CpH adsorbed on Rh(111) by rev-vdW-DF2 => shortest bond from adsorbate C to surface Rh 2.12 Å, longest C-C bond length within the adsorbate 1.53 Å